Calculated properties

Crystal & Space group & Functional & Reflectivity for light of wavelength 450 nm [%] & Reflectivity for light of wavelength 550 nm [%] & Reflectivity for light of wavelength 633 nm [%] & Reflectivity for light of wavelength 650 nm [%] \\
\hline
Sc3Pt4In4 & Immm & r2SCAN & 47 & 57 & 61 & 62 \\
Zr$_8$Sb & I4/mmm & r2SCAN & 53 & 56 & 59 & 60 \\
LuRhAl & Pnma & r2SCAN & 57 & 50 & 56 & 57 \\
ScIn2 & Pnma & r2SCAN & 54 & 56 & 56 & 56 \\